Simulation summary

## B4 Y1 [P4/mbm]
DFT (PBEsol) results
full-QHA α_V/3 at room temperature (PBEsol): 5.7 ×10⁻⁶ K⁻¹
proportion of the positive thermal expansion contribution cancelled by negative-Grüneisen phonons at room temperature in PBEsol: 0.0 %
experimental value: linear thermal expansion coefficient = 7.68 10⁻⁶/K (ceramic, 293 to 1273 K, quasi-isotropic mean, pressed and sintered)

## Al4 Ir2 Mn1 [Immm]
r2SCAN meta-GGA results
largest atom-resolved magnetic moment: 2.45 μB
magnetization: 0.00 T
spin polarization ratio at the Fermi energy (absolute value): 0.0 %
energy advantage of parallel spin alignment over the best alternative arrangement: -25 meV per magnetic atom